Q: What does optB88-vdW//rev-vdW-DF2 give for the reaction 1/2 [RuCl2(CO)3]2(g) → Ru(s) + Cl2(g) + 3 CO(g) (remark: this method missed its lab check, putting depositions too far uphill)?
A: The electronic reaction energy ΔEr is 4.94 eV, the Gibbs free energy of reaction at 200 °C and 1 bar partial pressure of each gas is 2.30 eV, the Gibbs free energy of reaction at 300 °C and 1 bar partial pressure of each gas is 1.80 eV and the Gibbs free energy of reaction at 400 °C and 1 bar partial pressure of each gas is 1.31 eV.